Compound & Space group & Functional & Result \\
\hline
Hf2Cu2SnSiAs2 & P-4m2 & r²SCAN+SOC & volume per atom 17 A^3/atom \\
trigonal Nb$_2$VS$_3$Se$_3$ & P3m1 & rev-vdW-DF2 & theoretical E$_{gap}$ 0.0 eV \\